First-principles data

| Compound | Space group | Functional | Remark | Result |
|---|---|---|---|---|
| TlPmMgBr6 | P-31c | r²SCAN+rVV10 shifted to the HSE06 gap | 4f levels left out | onset of direct absorption at 1 per μm 4.68 eV; calculated onset above band gap 0.39 eV; onset of direct absorption at 10 per μm 4.83 eV; direct absorption at 589 nm 0.00 per μm; efficiency of an ideal solar cell 0.5 μm thick by direct absorption 0.0 % |
| SrFeCmHfO6 | F-43m | r²SCAN+U | - | nearest neighbours (Fe–O) 1.97 Å; nearest neighbours (Hf–O) 2.03 Å; nearest neighbours (Cm–O) 2.83 Å; nearest neighbours (Sr–O) 2.83 Å |
| TiMnB | P-62m | r2SCAN | - | energy of formation -0.58 eV/atom |
| CaZn10Ga2 | Fmmm | r2SCAN | - | absorption of a small sphere in water (400 to 700 nm) 7.0 μm²/μm³; absorption of a small sphere in water (700 to 1350 nm) 2.1 μm²/μm³ |
| TaFeB4 | P6/mmm | r2SCAN | - | volume 8.6 Å³/atom |
| Fr4OsO6 | R-3c | r2SCAN | - | nearest neighbours (Os–O) 1.86 Å; nearest neighbours (Fr–O) 2.98 Å |
| Ge7Si9 | Pm | r²SCAN + spin-orbit coupling | - | valence spin splitting 0.00 meV; conduction spin splitting 1 meV |
| TiTaWRu | P4mm | r2SCAN | - | states at the Fermi level per eV per atom of its element (Ti 3d) 0.34; states at the Fermi level per eV per atom of its element (Ta 5d) 0.33; states at the Fermi level per eV per atom of its element (W 5d) 0.78; states at the Fermi level per eV per atom of its element (Ru 4d) 0.33 |
| Lu2OsB6 | Pbam | r2SCAN | - | states at Fermi level with spin-orbit coupling 0.07 per eV per atom; cohesive energy with spin-orbit coupling 6.70 eV/atom |
| KCeTeBr2 | Cmcm | r²SCAN+rVV10 | - | nearest neighbours (Ce–Br) 2.88 Å; nearest neighbours (Ce–Te) 3.20 Å; nearest neighbours (K–Br) 3.29 Å |
| C22H24O2 | P-1 | r²SCAN+rVV10 | - | electron density of states mass 6.0 m_e; effective density of conduction states at 300 K 3.7e+20 per cm³; distance to the next conduction band 1.15 eV; hole mass 15 m_e; hole density of states mass 15 m_e; effective density of valence states at 300 K 1.5e+21 per cm³ |
| Na5Er4Si4O16F | I-4 | r2SCAN | - | electrons per atom (filled shells, Er 5d) 1.2; band centre from the valence band top (filled shells, Er 5d) -2.79 eV; electrons per atom (filled shells, Si 3p) 0.9; band centre from the valence band top (filled shells, Si 3p) -3.60 eV; electrons per atom (filled shells, O 2p) 5.1; band centre from the valence band top (filled shells, O 2p) -1.99 eV |